| compound | system | functional | remark | log10 k_fwd (k_fwd in s⁻¹, adsorbed reactant) at 250 °C |
|---|---|---|---|---|
| a-Si3N4 surface bearing 4.3 NH2 groups and 4.3 NH groups per nm² | reaction N-H* + Hf(MeCp)2Me(OMe) → N-Hf(MeCp)2(OMe)* + CH4 (Hf(MeCp)2Me(OMe) = methoxo(methyl)bis(methylcyclopentadienyl)hafnium) at a full inhibitor layer of acetic acid (bound by AcOH + NH2* → C2H3O2* + NH3; 4.3 per nm²), at a gas pressure of 10 Pa, in a 1.16 nm² simulation cell | transition-state theory on HSE06-D3(BJ)//r2SCAN+rVV10 | not checked against measurements; a spectator ligand has slipped on or left its metal; its edge-sharing tetrahedra may be unusually reactive; one patch of a glass that a learned potential made; the slab has a lower form; with estimated vibrations | -15.7 |
| amorphous Al2O3 surface with an OH density of 7.2 nm⁻² | reaction Hf(MeCp)2Me2 → Hf(MeCp)2Me* + Me* (Hf(MeCp)2Me2 = dimethylbis(methylcyclopentadienyl)hafnium), at a gas pressure of 10 Pa, in a 2.22 nm² simulation cell | transition-state theory on optB88-vdW//r2SCAN+rVV10 | r2SCAN+rVV10 missed its lab check on sticking probabilities; a lower path may exist; includes a surface proton's move; one patch of a glass that a learned potential made; the slab has a lower form; with estimated vibrations | 1.0 |
| SiOCH, modeled as methylated amorphous SiO2 with 2.8 Si-CH3 and 1.4 OH per nm² | reaction O-H* + HfCl4 → O-HfCl3* + HCl at a full inhibitor layer of butylphosphonic acid (bound by BuPO3H2 + OH* → PC4H10O3* + H2O; 0.7 per nm²), at a gas pressure of 10 Pa, in a 1.45 nm² simulation cell | transition-state theory on rev-vdW-DF2//r2SCAN+rVV10 | not checked against measurements; one patch of a glass that a learned potential made; the slab may have a lower form; with estimated vibrations | -3.3 |
| amorphous HfO2 with 6.7 OH per nm² | reaction SiMe3(NHSiMe3) → SiMe3* + NHSiMe3* (SiMe3(NHSiMe3) = hexamethyldisilazane), 1.19 nm² cell, gas at 10 Pa | transition-state theory on ωB97M-V//r2SCAN+rVV10 | r2SCAN+rVV10 missed its lab check on sticking probabilities; one patch of a glass that a learned potential made; with estimated vibrations | 0.4 |